DFT results

2H-aluminum nitride, (Y_Al–Y_Al) defect complex, charge -1, spin 1/2, about Cs symmetry, nucleus: Al with 4 N at 1.79 to 1.92 Å, 3.28 Å from the atom with the most spin / DD-PBE0 on HSE06 geometries (remark: the sign means little, as η is near 1) / ²⁷Al quadrupolar coupling constant 4.68 MHz
corundum (aluminum oxide), Ir_Al defect, charge -1, spin 1/2, about C1 symmetry, nucleus: Al with 6 O at 1.82 to 2.03 Å, 2.75 Å from the atom with the most spin / r²SCAN on HSE06 geometries / ²⁷Al quadrupolar coupling constant -2.03 MHz / Voronoi spin population of the atom 0.000 electrons